Computed values

Crystal	System	Method	Remark	Result
amorphous InGaO_x (In/Ga = 1/2)	O atom (bonded to 2 In and 1 Ga; 2.98 Å from the defect) at an O vacancy (charge +2; the missing O was bonded to 1 In and 2 Ga; nearest metals Ga at 1.7 Å, Ga at 2.0 Å, In at 2.5 Å, Ga at 3.0 Å and Ga at 3.0 Å)	HSE06 on r²SCAN geometries	such values missed their lab check; a learned potential made the glass	¹⁷O quadrupolar coupling constant C_Q 5.32 MHz
amorphous InGaO_x (In/Ga = 1/1)	In atom (neighbours O at 2.07, 2.15, 2.18, 2.20, 2.27 and 2.28 Å; nearest metal Ga at 3.20 Å; 6.24 Å from the defect) at an O vacancy holding one H (charge 0; as H on metal; the missing O was bonded to 3 In and 1 Ga; nearest metals Ga at 2.1 Å, In at 2.5 Å, In at 2.7 Å, In at 3.2 Å and In at 3.2 Å)	DFT-r2SCAN	a learned potential made the glass; this form is never the stable one in HSE06	l = 0 component of the spin population in the atom's PAW augmentation sphere 0.003 electrons; p-projected spin density integrated over the atomic PAW sphere 0.001 electrons; atomic d spin population ρd within the PAW radius 0.000 electrons
MFM capacitor at V = 0 (film: Pca21 Hf0.5Zr0.5O2 (001), both electrodes: Mo (111))	8 cation layers thick, ordered alloy, bcc Mo strained to match the film, abrupt interfaces, single domain, polarization referenced to cubic fluorite	LDA on r²SCAN+rVV10 geometries	not checked against measurements; the electrode is strained by up to 6.3%; an electrode reconstructed	electric field in the film perpendicular to the interfaces (positive in the polarisation direction) 5.8 MV/cm
a Se vacancy with added F near the interface of h-BN on monolayer WSe2	1.6 Å into the monolayer WSe2 from interface 1	r²SCAN+rVV10	one site in one model; includes a wider rearrangement of the stack; not checked against measurements	energy of the passivation reaction with F2 molecules as the atom reservoir, Fermi level at the mid-gap of monolayer WSe2, exothermic < 0 -3.50 eV; passivation reaction energy (negative if exothermic) from HF, releasing 1/2 H2 (Fermi level at mid-gap of monolayer WSe2) -0.68 eV